Computed values

| formula | space group | system | method | remark | result | observed |
|---|---|---|---|---|---|---|
| MgInNO | Pmc2_1, No. 26 | - | DFT-HSE06 | - | ΔEf -1.1 eV/atom | - |
| Sc3Cu2Zn | P4/mmm | - | r²SCAN+SOC | - | calculated band gap 0.0 eV | - |
| Sc4Nb4Sn3Ge | I4mm | - | r²SCAN+rVV10 | - | cell volume per atom 21 Å3/atom | - |
| ZnZr3 | P63/mmc | on the lattice of MgZr3 | SG4 | - | calculated band gap 0.0 eV | - |
| In5Al2AsSb6 | R3m, No. 160 | - | PET-OMAD-S (machine-learned potential) | - | elastic modulus C44 20.52 GPa; Hill-averaged Poisson ratio 0.287; hardness (Vickers, empirical estimate) 3.434 GPa; isotropic aggregate VP 3.788 km/s; polycrystalline transverse sound velocity 2.069 km/s; elastic-constant Debye temperature TD 216.4 K | - |
| YClBr2 | C2/m, No. 12 | - | DFT (LDA) | - | modulus of rigidity (Hill average) 5.42 GPa; Hill Young's modulus EH 14.04 GPa; Hill-averaged Poisson ratio 0.294 | - |
| FeRh3Al2 | P4/mmm, No. 123 | -3% uniaxial deformation along [100] | optPBE-vdW | - | cell volume per atom 13 Å3/atom | - |
| ordered HgSe0.5S0.5 | Cmmm, No. 65 | - | DFT (LDA) | - | calculated band gap 0.0 eV | - |
| TaPd2 | Immm, No. 71 | (100) biaxial strain, ε∥ = -2.25%, ε⊥ = 0 | DFT-PBEsol | - | N(E) within ~0.2 eV of EF 0.553 states/eV per atom; average vF 5.348 10⁵ m/s; total energy per atom referenced to zero strain 28.16 meV per atom; average in-plane normal stress (+ tensile, − compressive) -13.94 GPa | - |
| WMoSiGe3 | Cm | -1% uniaxial strain along [100] | DFT-r2SCAN | - | N(E) within ~0.2 eV of EF 0.122 states/eV per atom; total energy per atom referenced to zero strain 1.859 meV per atom; applied uniaxial stress (σ > 0 for tension) -4.146 GPa | - |
| RbMgH2F | P4/mmm | - | r²SCAN+D3(BJ) | - | hole effective mass (harmonic mean over directions) 0.678 mₑ | - |
| NbRu3Si2 | P4/mmm, No. 123 | - | DFT-r2SCAN | - | ΔEf -0.6 eV/atom | - |
| Ba2CdO3 | Immm | - | DFT-PBEsol | - | bulk modulus K 81 GPa | - |
| ordered Mg0.8Zn0.2S | R3m, No. 160 | - | r²SCAN+D4 | - | electron effective mass 0.27 mₑ | - |
| Cs2TeS2 | Cmc2_1, No. 36 | - | DFT-HSE06 | - | calculated band gap 2.1 eV | - |
| Ga2AlP3 | I-4m2 | -0.75% biaxial strain in the (001) plane | MS2 | - | calculated lowest direct bandgap 2.223 eV | - |
| TiSnTe | P4/nmm, No. 129 | - | OFR2 | - | N(E) within ~0.2 eV of EF 0.385 states/eV per atom | - |
| Ga5AlP4As2 | P3m1, No. 156 | -1% uniaxial deformation along [11-20] | DFT-HSE06 | - | cell volume per atom 21 Å3/atom | - |
| Ba2Ag2SeTeCl2 | P4mm | - | DFT-r2SCAN | - | electron effective mass 0.29 mₑ | - |
| ordered ScZr0.5Ti0.5Cu4 | I4/mmm, No. 139 | - | HSEsol | - | cell volume per atom 14 Å3/atom | - |
| ordered Rh2Ga0.5Al0.5Sn | Pmmm, No. 47 | - | DFT-r2SCAN | - | bulk modulus K 185 GPa | - |
| Ta2Nb7 | C2/m | +1% biaxial strain in the (100) plane | DFT-r2SCAN | - | calculated band gap 0.0 eV | - |
| Mg2C3 | C2/m, No. 12 | - | DFT-r2SCAN | without LO-TO splitting | highest Γ-point phonon frequency 1731 1/cm | - |
| BeTe | P42/mnm | +2% uniaxial strain along [110], other dimensions held | HISS+SOC | - | calculated lowest direct bandgap 2.979 eV | unstrained BeTe (F-43m): smallest direct gap 4.1 eV (298 K) |
| ordered Cd0.2Zn0.8S0.2Se0.8 | R3m, No. 160 | - | optB86b-vdW | doubtful: it includes the strain energy of another functional's geometry | ΔEf -0.7 eV/atom | - |
| Ba2CuAuO4 | P4/mmm, No. 123 | (100) biaxial strain, ε∥ = -3%, ε⊥ = 0 | DFT-HSE06 | - | magnetization M 0.0 Bohr magnetons per atom | - |
| Sr4Sb2O | I4mm, No. 107 | fixed Sr4Bi2O cell | DFT (LDA) | - | calculated lowest direct bandgap 1.002 eV | - |
| NbNi6Ge | P-6m2, No. 187 | - | DFT-HSE06 | - | calculated band gap 0.0 eV | - |
| Mn3Mg2STe4 | R3m, No. 160 | - | DFT-PBEsol | not the ground state | ΔEf -0.3 eV/atom | - |
| ordered In0.8Al0.2Sb | I-4m2, No. 119 | - | DFT (LDA) | doubtful: it includes the strain energy of another functional's geometry | ΔEf -0.1 eV/atom | - |
| TaTi3Si2Ge2 | Pm, No. 6 | - | DFT-PBEsol | - | calculated band gap 0.0 eV | - |
| ordered NbSe0.75S1.25 | Cm, No. 8 | - | r²SCAN+D3(BJ) | - | cell volume per atom 20 Å3/atom | - |